DFT results

A K substitutional on Al (KAl) in wurtzite AlN (charge -1, spin 1/2, about Cs symmetry, nucleus: Al with 4 N at 1.88 to 1.91 Å, 3.19 Å from the atom with the most spin) was studied in r2SCAN on HSE06 geometries, where its ²⁷Al nuclear quadrupole coupling constant (NQCC) equals 2.48 MHz and its net spin within the atom's Voronoi cell equals -0.001 electrons.
A Mn substitutional on Al (MnAl) in alpha-Al₂O₃ [R3̄c] (charge -1, spin 5/2, about C3 symmetry, nucleus: Al with 6 O at 1.80 to 2.00 Å, 3.16 Å from the atom with the most spin, mean of 3 alike) was studied in HSE06, where its ²⁷Al nuclear quadrupole coupling constant (NQCC) equals -4.22 MHz, its EFG asymmetry parameter η equals 0.70, its net spin within the atom's Voronoi cell equals 0.002 electrons, its s-projected spin magnetization within the atom's PAW sphere equals 0.001 electrons, its spin-up minus spin-down p occupation in the atom's PAW sphere equals 0.001 electrons and its integrated d spin density inside the atomic PAW sphere equals 0.001 electrons.